Calculated properties

According to r²SCAN + Boltzmann transport, face-centred cubic iridium (100) with 4.2 × 10¹⁸ oxygen atoms per m², deposited randomly and annealed (average of 2 samples, 118 Å² surface supercell) (remark: this method missed its lab check) has a drift-momentum loss fraction 1 − p on electron scattering (specular = 0) of 0.691 and an excess resistivity × film thickness per surface, thick-film limit of 5.12 μΩ cm nm.